DFT results

Q: What does r²SCAN give for orthorhombic CaRh intermetallic (Cmcm, #63)?
A: The root-mean-square Fermi velocity is 5.44 10⁵ m/s, the plasma frequency along a is 1.19 eV, the plasma frequency along b is 4.85 eV and the plasma frequency along c is 5.07 eV.

Q: What does r²SCAN give for tetragonal NdCu4Si2 (neodymium copper silicide) (P42/mnm, #136)?
A: The root-mean-square Fermi velocity is 5.25 10⁵ m/s, the plasma frequency along a is 3.44 eV, the plasma frequency along b is 3.44 eV and the plasma frequency along c is 4.90 eV.

Task: estimate the r²SCAN result for tetragonal TaAl2 intermetallic (I41/amd, #141).
Answer: root-mean-square Fermi velocity 4.35 10⁵ m/s, plasma frequency along a 3.20 eV, plasma frequency along b 3.20 eV and plasma frequency along c 2.56 eV

Task: estimate the r²SCAN result for Rh3Cu5 (R-3m).
Answer: root-mean-square Fermi velocity 3.96 10⁵ m/s, plasma frequency along a 5.39 eV, plasma frequency along b 5.39 eV and plasma frequency along c 4.82 eV

Task: estimate the r²SCAN result for orthorhombic MnGaAl intermetallic (Amm2, #38).
Answer: root-mean-square Fermi velocity 3.74 10⁵ m/s, plasma frequency along a 1.97 eV, plasma frequency along b 3.27 eV and plasma frequency along c 3.88 eV

Q: What does r²SCAN give for cubic CrIr3 intermetallic (Pm-3m, #221)?
A: The root-mean-square Fermi velocity is 6.55 10⁵ m/s, the plasma frequency along a is 7.48 eV, the plasma frequency along b is 7.48 eV and the plasma frequency along c is 7.48 eV.

Task: estimate the r²SCAN result for NiCu2Zn (P4/mmm).
Answer: root-mean-square Fermi velocity 8.11 10⁵ m/s, plasma frequency along a 6.61 eV, plasma frequency along b 6.61 eV and plasma frequency along c 4.53 eV

Task: estimate the r²SCAN result for tetragonal TiRh2Cu intermetallic (P4/mmm, #123).
Answer: root-mean-square Fermi velocity 4.19 10⁵ m/s, plasma frequency along a 4.09 eV, plasma frequency along b 4.09 eV and plasma frequency along c 3.85 eV

Task: estimate the r²SCAN result for hexagonal LaIr6Si4 (lanthanum iridium silicide) (P-6m2, #187).
Answer: root-mean-square Fermi velocity 3.70 10⁵ m/s, plasma frequency along a 2.31 eV, plasma frequency along b 2.31 eV and plasma frequency along c 3.18 eV

Q: What does r²SCAN give for YCr2Al20 (Fd-3m)?
A: The root-mean-square Fermi velocity is 3.73 10⁵ m/s, the plasma frequency along a is 2.97 eV, the plasma frequency along b is 2.97 eV and the plasma frequency along c is 2.97 eV.

Task: estimate the r²SCAN result for cubic Co4Al3Si (cobalt aluminum silicide) (Im-3m, #229).
Answer: root-mean-square Fermi velocity 6.13 10⁵ m/s

Task: estimate the r²SCAN result for cubic Ti6Ni16Ge7 (titanium nickel germanide) (Fm-3m, #225).
Answer: root-mean-square Fermi velocity 1.80 10⁵ m/s, plasma frequency along a 1.99 eV, plasma frequency along b 1.99 eV and plasma frequency along c 1.99 eV